Simulation summary

formula & space group & system & theory & remark & result \\
\hline
ZnSe & F-43m & Br on Se's site at the intrinsic stacking fault on (111), charge +1 & PBEsol on r2SCAN geometries & not checked against measurements & dopant segregation energy at the site closest to the fault plane, taken from the side of the polar fault with the lower dopant energy, negative values meaning segregation is favored -0.010 eV; minimum segregation energy over sites near the planar fault, for the side of the polar fault on which the defect has the lower energy, negative if bound to the fault -0.012 eV \\
cubic Rh & No. 225 & O interstitial at the (111) intrinsic stacking fault & r2SCAN meta-GGA & not checked against measurements & segregation energy for the most stable site in the planar fault, with negative values meaning binding 0.000 eV; ΔE$_{seg}$ (most favorable site near the fault, negative = segregation favored) -0.026 eV \\
cubic BAs & No. 216 & Si solute atom at an As lattice site, coherent TB on (111),, rotational twin, defect charge q = -1 & r2SCAN (VASP) & not checked against measurements; uncertain by about 0.005 eV from the potential step across the fault & dopant segregation energy at the site closest to the fault plane, taken from the side of the polar fault with the lower dopant energy, negative values meaning segregation is favored 0.013 eV; minimum segregation energy over sites near the planar fault, for the side of the polar fault on which the defect has the lower energy, negative if bound to the fault -0.006 eV \\
hexagonal ZnO & No. 186 & iron on a zinc site at an I2-type (0001) stacking fault, net charge +1 e & HSE06 on r2SCAN geometries & not checked against measurements & dopant segregation energy at the site closest to the fault plane, taken from the side of the polar fault with the lower dopant energy, negative values meaning segregation is favored 0.109 eV; minimum segregation energy over sites near the planar fault, for the side of the polar fault on which the defect has the lower energy, negative if bound to the fault -0.008 eV \\
cubic InP & No. 216 & C substituting for In at an intrinsic stacking fault (ISF) on (111), net charge +1 e & PBEsol on rescaled r2SCAN geometries (VASP) & not checked against measurements; uncertain by about 0.005 eV from the potential step across the fault & dopant segregation energy at the site closest to the fault plane, taken from the side of the polar fault with the lower dopant energy, negative values meaning segregation is favored 0.017 eV; minimum segregation energy over sites near the planar fault, for the side of the polar fault on which the defect has the lower energy, negative if bound to the fault -0.030 eV \\
cubic GaN & No. 216 & Zn substituting for Ga at an intrinsic stacking fault (ISF) on (111), net charge -1 e & HSE06 on r2SCAN geometries & not checked against measurements & dopant segregation energy at the site closest to the fault plane, taken from the side of the polar fault with the lower dopant energy, negative values meaning segregation is favored 0.105 eV; minimum segregation energy over sites near the planar fault, for the side of the polar fault on which the defect has the lower energy, negative if bound to the fault -0.010 eV \\
Ge_Ni in the outermost plane of δ-Ni$_2$Si(100) (Ni termination) & - & shortest axis b, longest axis c & RPBE on rescaled rev-vdW-DF2 geometries & the same calculation in rev-vdW-DF2 missed its lab check on pure metals & segregation energy relative to the equivalent site 4.4 Å below the surface (negative if this site is favored) -2.41 eV \\
hexagonal Ru & No. 194 & substitutional Ge solute on the Ru site at the (0001) growth fault (I1) & RPBE on r2SCAN geometries & not checked against measurements; the reference site may not be converged & E$_{seg}$ at the site nearest the fault plane, negative for binding -0.305 eV \\
cubic ScAl$_3$ & No. 221 & Ti substituting for Al at the (111) superlattice intrinsic stacking fault (SISF), fault vector 1/3[$\bar{1}$$\bar{1}$2] & PBEsol on r2SCAN geometries & not checked against measurements & E$_{seg}$ at the site nearest the fault plane, negative for binding -0.187 eV \\
cubic Cu & No. 225 & Cu-site Os at the energy barrier top for 1/6[11$\bar{2}$] shear on (111) & r2SCAN meta-GGA & not checked against measurements & E$_{seg}$ at the site nearest the fault plane, negative for binding 0.029 eV; ΔE$_{seg}$ (most favorable site near the fault, negative = segregation favored) -0.011 eV; Δγ per 1% of sites (dilute random solution estimate) 2.0 mJ/m² \\
cubic AlNi & No. 221 & Co_Ni at the (112) APB, fault vector 1/2[11$\bar{1}$] & PBEsol on r2SCAN geometries & not checked against measurements; this method finds another magnetic state & E$_{seg}$ at the site nearest the fault plane, negative for binding 0.233 eV; ΔE$_{seg}$ (most favorable site near the fault, negative = segregation favored) -0.031 eV \\
SiC & P63mc & Tl on Si's site at the triple Shockley stacking fault (5,3) on (0001), 4H polytype, Zhdanov numbers counted towards the Si face, charge -1 & r2SCAN (VASP) & not checked against measurements; uncertain by about 0.01 eV from the potential step across the fault & segregation energy (on the site nearest the fault plane, negative if bound, from the bulk's hexagonal site, from the side of the polar fault on which the guest's energy is lower) 0.136 eV; segregation energy (on the lowest site near the fault, negative if bound, from the bulk's hexagonal site, from the side of the polar fault on which the guest's energy is lower) 0.053 eV \\
AlP & F-43m & Ga on Al's site at the intrinsic stacking fault on (111), charge 0 & HSE06 on r2SCAN geometries (VASP) & not checked against measurements & E$_{seg}$ at the site nearest the fault plane, negative for binding 0.008 eV; ΔE$_{seg}$ (most favorable site near the fault, negative = segregation favored) 0.001 eV \\
Ir & Fm-3m & Be on Ir's site at the coherent twin boundary on (111) & r2SCAN meta-GGA & not checked against measurements & E$_{seg}$ at the site nearest the fault plane, negative for binding -0.173 eV \\
cubic AlAs & No. 216 & As substituting for Al at an intrinsic stacking fault (ISF) on (111), net charge 0 e & PBEsol on r2SCAN geometries & not checked against measurements & E$_{seg}$ at the site nearest the fault plane, negative for binding -0.150 eV \\
cubic Ge & No. 227 & interstitial lithium atom at an extrinsic-type stacking fault lying in the (111) plane, net charge +1 e & PBEsol on rescaled r2SCAN geometries (VASP) & not checked against measurements & E$_{seg}$ at the lowest-energy site in or beside the fault (negative means bound) -0.101 eV \\